Computed values

[DFT (LDA)] Cs₃TaO₈ in I-42m: volume = 17 Å³ per atom